With r2SCAN+rVV10, we obtain for HfBi₄ (No. 124) a Hf 5d partial density of states at the Fermi level per eV per Hf atom of 1.00, a Bi 6s partial density of states at the Fermi level per eV per Bi atom of 0.039 and a Bi 6p partial density of states at the Fermi level per eV per Bi atom of 0.56.